Task: estimate the ωB97M-V//ωB97X-D3(BJ) result for gaseous Ru(EtCp)Me⁻ (anion of: (ethylcyclopentadienyl)(methyl)ruthenium) (remark: a ground state's spin is unsure).
Answer: spin multiplicity of the ground state 2

Q: What does ωB97M-V//ωB97X-D3(BJ) give for gaseous CoH2⁻ (anion of: cobalt dihydride)?
A: The spin multiplicity of the ground state is 3.

Q: What does ωB97M-V//ωB97X-D3(BJ) give for gaseous Ru(acac)(cod)⁻ (anion of: (acetylacetonato)(1,5-cyclooctadiene)ruthenium)?
A: The spin multiplicity of the ground state is 1.

Task: estimate the ωB97M-V//ωB97X-D3(BJ) result for gaseous RhCl(PF3) (name: chloro(trifluorophosphine)rhodium) (remark: a ground state's spin is unsure).
Answer: spin multiplicity of the ground state 3

Q: What does ωB97M-V//ωB97X-D3(BJ) give for gaseous MoCl2(OEt)⁺ (cation of: dichloro(ethoxo)molybdenum)?
A: The spin multiplicity of the ground state is 3.

Q: What does ωB97M-V//ωB97X-D3(BJ) give for gaseous InH(NH3) (name: amminehydridoindium)?
A: The spin multiplicity of the ground state is 1.

Task: estimate the ωB97M-V//ωB97X-D3(BJ) result for gaseous WOCl2.
Answer: ground-state spin multiplicity 3

Q: What does ωB97M-V//ωB97X-D3(BJ) give for gaseous IrMeCl2⁻ (anion of: dichloro(methyl)iridium)?
A: The spin multiplicity of the ground state is 2.